Computed values

SnGeSSe [Pmmn], (100) surface, 8.0 Å film by HSE06 → E_vac − E_VBM 4.95 eV
K4ZnSb2 [R-3m], (10-10) surface, 5.1 Å film by PBEsol → E_vac − E_VBM 1.97 eV
Cd2Hg2STe3 (010) [Cm], 6.7 Å film by HISS → E_vac − E_VBM 5.94 eV
GaAl3P2Sb2 [Cm], (010) surface, 4.1 Å film by AM05 → E_vac − E_VBM 5.23 eV
AgZnGaTe3 (010) [Cm], 8.7 Å film by HSE06 → E_vac − E_VBM 5.64 eV
FeIn2Se4 (101) [I-42m], 10.3 Å film by r2SCAN → E_vac − E_VBM 5.17 eV
CdZnS2, (110) thin film, about 10 Å thick ({21-30} on the underlying hexagonal axes), with Te for the outermost S by AM05 → E_vac − E_VBM 5.19 eV
MgCuAs (11-20) [P3m1], 4.1 Å film by LDA → E_vac − E_VBM 4.90 eV
TiCl2, sheet by HSE06 → E_vac − E_VBM 4.52 eV
Sr2BiI, (11-20) film, about 10 Å thick (on the ordered crystal's own axes), with P for the outermost Bi by BLYP → E_vac − E_VBM 2.49 eV
RbGaSbH (11-20) [P3m1], 10.9 Å film by HISS → E_vac − E_VBM 4.45 eV
In2Ga2P3As, (11-20) thin film, about 10 Å thick (on the ordered crystal's own axes) by HSE06 → E_vac − E_VBM 5.52 eV
BaZnOS [Pca21], (100) surface, 15.6 Å film by HSE06 → E_vac − E_VBM 4.90 eV
Ca4PBr5 (010) [C2/m], 8.3 Å film by HSE06 → E_vac − E_VBM 4.73 eV
LiAuH2 [R-3m], (11-20) surface, 14.1 Å film by mTASK → E_vac − E_VBM 4.77 eV
HgGa2Se2 (010) [C2/m], 9.3 Å film by PBEsol → E_vac − E_VBM 5.01 eV
PbHfO3 (010) [P21/m], 10.3 Å film by PBEsol → E_vac − E_VBM 5.19 eV
AsP5 [Cm], sheet, 3 layers by r²SCAN+rVV10 (remark: doubtful) → E_vac − E_VBM 5.09 eV
LaFAt2 [R3m], free-standing 2D crystal, 2 layers by LDA (remark: doubtful: the result may have an error that comes from the set-up or the analysis) → E_vac − E_VBM 5.91 eV
K3CrH6 (110) [Fm-3m], 11.9 Å film by r2SCAN → E_vac − E_VBM 3.90 eV
KHgSe (001) [C2/m], 14.5 Å film by PBEsol → E_vac − E_VBM 3.29 eV
Bi4S5Se [C2/m], (010) surface, 4.0 Å film by PBEsol → E_vac − E_VBM 5.41 eV
NaSnF2Br (010) [P21/m], 4.0 Å film by r2SCAN → E_vac − E_VBM 6.39 eV
Rb3LuF6 (010) [C2/m], 6.6 Å film by rev-vdW-DF2 → E_vac − E_VBM 6.10 eV
ScAgSe2 (10-10) [P-3m1], 16.7 Å film by LAK → E_vac − E_VBM 5.71 eV
Pb4CdS5 [I4], (110) surface, 6.5 Å film by HSE06 → E_vac − E_VBM 5.08 eV
Ba2CdB2O6 (100) [C2/m], 4.2 Å film by mBEEF → E_vac − E_VBM 4.08 eV
scheelite ZrGeO4 (101), 8.8 Å film by PBEsol → E_vac − E_VBM 6.17 eV
Si5CGe4 (010) [Cm], 3.7 Å film by N12-SX (remark: doubtful: this k-mesh is coarse for a metal) → E_vac − E_VBM 5.38 eV
Li2PdI6, free-standing 2D crystal by r2SCAN → E_vac − E_VBM 6.46 eV
RuSbAs (010) [P21/c], 16.1 Å film by HSE06 → E_vac − E_VBM 5.16 eV
Pb2STe (001) [C2/m], 21.5 Å film by r2SCAN → E_vac − E_VBM 4.22 eV